Simulation summary

indium oxide (In₂O₃) (space group P-4m2, No. 115)
functional: DFT-PBE
remark: doubtful: it includes the strain energy of another functional's geometry
relative energy vs. the Ia-3 polymorph: 344.4 meV atom⁻¹

A-type yttrium oxide (space group P-3m1, No. 164)
functional: revPBE
remark: doubtful: it includes the strain energy of another functional's geometry
relative energy vs. the Ia-3 polymorph: 83.71 meV atom⁻¹